Computed values

a-In0.49Ga0.19Sn0.18Zn0.14O1.52; r2SCAN+rVV10 (remark: a learned potential made the glass); mean Z*_Ga: 3.00 e; mean Z*_In: 3.27 e; mean Z*_O: -2.10 e; mean Z*_Sn: 4.01 e; mean Z*_Zn: 2.16 e